Simulation summary

crystal, symmetry, theory, bulk modulus B [GPa]
monoclinic TiHf₃P₅, Cm, PET-MAD-S 1.6 (machine-learned potential), 108